Q: What does harmonic transition-state theory on optB88-vdW//rev-vdW-DF2 give for PH3(ads) → PH2(ads) + H(ads) on Ni-terminated δ-Ni2Si(100) (axes b < a < c) (remark: the same calculation in rev-vdW-DF2 missed its lab check on barriers)?
A: The log10 k_f(200 °C) in s⁻¹ is 10.4, the log10 k_f(300 °C) in s⁻¹ is 10.7, the log10 k_f(400 °C) in s⁻¹ is 10.9, the log10 k_b (s⁻¹ per site, unit coverages) at 300 °C is 8.6 and the log10 of the reactive uptake coefficient per gas-surface collision at T = 300 °C is 0.0.

Task: estimate the PBEsol on rescaled r2SCAN geometries result for a suspended (010)-oriented film, 0.54 nm in thickness, of titanium monosilicide in Pnma (3 atomic layers).
Answer: electronic density of states at the Fermi energy, N(E_F) 0.389 states/(eV atom)

Q: What does DFT (LDA) give for polar orthorhombic HfO2 doped with 25% Zr (cation-site basis), dopant-ordered by filling adjacent cation planes perpendicular to the Pca2_1 c axis in turn (stress-free, Hf24Zr8O64 cell, single domain, axis 1 the long one and 3 along the polarization as counted from fluorite) (remark: not checked against measurements)?
A: The C11 is 426 GPa, the C22 is 414 GPa, the C33 is 396 GPa, the C23 is 139 GPa, the C13 is 134 GPa and the C12 is 172 GPa.

Task: estimate the HSE06 ΔSCF result for a Si atom (bonded to 1 H at 1.60 Å and 3 Si at 2.33 to 2.34 Å; bonded to the added H; 8.1 Å into the Si from the interface) at interstitial H (charge +1; 7.3 Å into the Si from the interface) in a stack of SiO2 on Si(001) (model 2) (remark: atoms' shifts narrowly missed their lab check; one small model of the interface; the frozen core made Si's shifts 12% too large in test molecules).
Answer: silicon 2p core-electron binding energy relative to its average inside the Si with the defect absent 1.13 eV